Within DFT (r2SCAN), rhombohedral Bi2Sn2Ca [R-3m] is found to have a near-Fermi-level density of states (DOS, window half-width ≈ 0.2 eV) of 0.067 states/eV per atom.
Within AM05, Mg4MnSTe4 [I-4] (remark: doubtful) is found to have an electron band mass of 2.07 mₑ.